Calculated properties

At the DFT (PBEsol) level, a (0001) film of CaY3 (approximately 11 Å in thickness, {0001}-oriented in the parent hexagonal frame, lanthanum in place of the outermost calcium) shows a DOS within ~0.2 eV of EF of 1.994 states/eV per atom. According to DFT (r2SCAN), Si4CGe3 [Pmm2, orthorhombic] has a cell parameter a of 3.718 Å, a unit-cell parameter b of 3.720 Å and a c-axis length of 21.23 Å. According to DFT (r2SCAN), a (001) slab of Pd3PtGe2 [C2/c, monoclinic] (slab thickness = 5.7 Å) has a surface energy σ of 1.30 J m-2. According to MACE-MPA-0 (machine-learned potential), a neutral tellurium-site vacancy (V_Te) (site 2 of 6) in ordered Cd0.5Hg0.5Te [P3m1, trigonal] (36 atoms per supercell, pure elements as reference) has a formation energy E_f of 2.81 eV. According to DFT (PBEsol), CsK3Au2Sb2 [Pm] has a computed maximum gap around the Fermi energy of 0.850 eV and a computed HOMO-LUMO energy gap ΔEHL of 0.850 eV. At the r²SCAN+D4 level, Se substituting for As (site 2 of 3) in Al4PAs3 [P3m1] (1 in 12) shows an energy of substitution of 0.79 eV. According to DFT (r2SCAN), a neutral Ga interstitial in Ga2AlPAs2 [C2] (48-atom cell) has a largest displacement of a host atom of 0.215 Å. According to BLYP, the (010) surface of Mg2AgInSe4 [Cm] (6.4 Å film) has an ionization potential (IP) of 4.80 eV.